Simulation summary

CHC adlayer on the Si-terminated WSi₂(112) surface (tetragonal phase), surface cell area 1.24 nm² by RPBE//rev-vdW-DF2 (remark: not checked against measurements; the surface itself rearranges) -> mean formation energy per adsorbate (0.8 per nm², against CH4(g) and H2(g)) 3.03 eV, mean formation energy per adsorbate (1.6 per nm², against CH4(g) and H2(g)) 3.09 eV, mean formation energy per adsorbate (4.8 per nm², against CH4(g) and H2(g)) 3.63 eV, mean formation energy per adsorbate (6.4 per nm², against CH4(g) and H2(g)) 3.69 eV, mean formation energy per adsorbate (8.0 per nm², against CH4(g) and H2(g)) 3.81 eV, mean formation energy per adsorbate (8.8 per nm², against CH4(g) and H2(g)) 3.90 eV
θ-CuAl₂(001) slab with Al termination and a NH adsorbate layer, surface cell area 1.46 nm² by r²SCAN+rVV10//rev-vdW-DF2 (remark: not checked against measurements; lies above a mixture of thinner and denser layers in rev-vdW-DF2) -> mean formation energy per adsorbate (6.2 per nm², against NH3(g) and H2(g)) -1.50 eV, mean formation energy per adsorbate (8.2 per nm², against NH3(g) and H2(g)) -1.28 eV
an adlayer of SiF on Rh(111), 1.01 nm² cell by optB88-vdW//rev-vdW-DF2 -> mean formation energy per adsorbate (1.0 per nm², against HF(g), SiH4(g) and H2(g)) -3.08 eV, mean formation energy per adsorbate (4.0 per nm², against HF(g), SiH4(g) and H2(g)) -3.08 eV, mean formation energy per adsorbate (6.0 per nm², against HF(g), SiH4(g) and H2(g)) -3.07 eV, mean formation energy per adsorbate (7.9 per nm², against HF(g), SiH4(g) and H2(g)) -3.04 eV, mean formation energy per adsorbate (9.9 per nm², against HF(g), SiH4(g) and H2(g)) -2.83 eV, mean formation energy per adsorbate (12.9 per nm², against HF(g), SiH4(g) and H2(g)) -2.38 eV
(CH₃)₃CN adsorbed on Mo(110), surface cell area 1.75 nm² by r²SCAN+rVV10//rev-vdW-DF2 (remark: not checked against measurements) -> mean formation energy per adsorbate (4.0 per nm², against CH4(g), NH3(g) and H2(g)) 1.49 eV